Rb<sub>2</sub>PtClF<sub>3</sub> (#38) was studied in r2SCAN shifted to the HSE06 gap, where its refractive index at 589 nm (along a) equals 1.64, its refractive index at 589 nm (along b) equals 1.61 and its refractive index at 589 nm (along c) equals 1.69.

Within r2SCAN+rVV10, SrCaAsI (R3m) is found to have a field gradient Vzz (I) of 1.10 ×10²¹ V/m², a field gradient's asymmetry (I) of 0.00, a quadrupole coupling size (I) of 18.2 MHz and a highest NQR line (I) of 5.47 MHz.

Within DFT (r2SCAN), Cr<sub>3</sub>Ni<sub>2</sub>Rh<sub>6</sub> (#2) is found to have a mean Bader basin volume (Cr) of 10.1 Å³, a mean Bader basin volume (Ni) of 11.4 Å³ and a mean Bader basin volume (Rh) of 15.1 Å³.

Within DFT (r2SCAN), Ra2YbB6O12 (R-3) is found to have a states at the Fermi level of 0.15 per eV per atom.